stannite GaZn2CuSe4 (I-42m), Li(Zn) center / r²SCAN with HSE06 band edges / (−/0) level relative to the valence band maximum 0.06 eV / (−/0) level's depth below the conduction band minimum 1.74 eV